Calculated properties

- Ba₂NiCuZn₆ in Fm-3m: r2SCAN meta-GGA permittivity at 633 nm (ε1) 10, permittivity at 633 nm (ε2) 26
- Cs₂PaTe₃O₁₂ in R-3m: r2SCAN meta-GGA permittivity at 633 nm (ε1) 3.4, permittivity at 633 nm (ε2) 0.22
- Ba₃Au in P4/mmm: r2SCAN meta-GGA permittivity at 633 nm (ε1) -5.2, permittivity at 633 nm (ε2) 12
- NiCu₃ in Pmmn: r2SCAN meta-GGA permittivity at 633 nm (ε1) -9.7, permittivity at 633 nm (ε2) 20
- La₂Pt₂Au in P4/mbm: r2SCAN meta-GGA permittivity at 633 nm (ε1) -1.9, permittivity at 633 nm (ε2) 13
- SrPt₂GaGe in P4/nmm: r2SCAN meta-GGA permittivity at 633 nm (ε1) -11, permittivity at 633 nm (ε2) 14
- MnRhCuZn in I-4m2: r2SCAN meta-GGA permittivity at 633 nm (ε1) -5.4, permittivity at 633 nm (ε2) 33
- Ag₅Al₂ in Immm: r2SCAN meta-GGA permittivity at 633 nm (ε1) -20, permittivity at 633 nm (ε2) 19